DFT results

optPBE-vdW run on AlNi5 in Cmmm finished: magnetic moment = 0.20 μB per atom
r2SCAN run on Nb2MoReS8 in P3m1 finished: magnetic moment = 0.18 μB per atom
r2SCAN run on MgCr5Se8 in F-43m, No. 216 finished: magnetic moment = 1.14 μB per atom
PBEsol run on B2 TiCu in Pm-3m finished: magnetic moment = 0.41 μB per atom
r2SCAN+rVV10 run on MgMnCoPt in F-43m, No. 216, on the lattice of MgMnRhPt finished: magnetic moment = 1.31 μB per atom
LDA run on Co4Rh in I4/m, No. 87, at 8 GPa finished: magnetic moment = 1.11 μB per atom
r2SCAN run on NaCl-type NpS finished: magnetic moment = 2.08 μB per atom
LDA+SOC run on Mn2CuCoSe4 in P-42m, No. 111 (remark: doubtful) finished: magnetic moment = 0.74 μB per atom